DFT results

r²SCAN on HSE06 geometries run on 2H-AlN, zirconium-oxygen pair (Zr_Al–O_N), charge -1, spin 1/2, about Cs symmetry, nucleus: Al with 4 N at 1.88 to 1.90 Å, 5.32 Å from the atom with the most spin, mean of 2 alike (remark: the isotropic part lacks core polarization) finished: ²⁷Al Fermi contact coupling A_iso = 16.9 MHz, axial part b of the aluminum-27 hyperfine interaction (A∥ = A_iso + 2b) = 1.01 MHz
PBEsol on HSE06 geometries run on sapphire (Al2O3), rhodium interstitial, charge +1, spin 1, about S6 symmetry, nucleus: Al with 6 O at 1.83 to 2.06 Å, 2.84 Å from the atom with the most spin, mean of 6 alike (remark: the isotropic part lacks core polarization) finished: ²⁷Al Fermi contact coupling A_iso = -1.56 MHz, axial part b of the aluminum-27 hyperfine interaction (A∥ = A_iso + 2b) = 0.64 MHz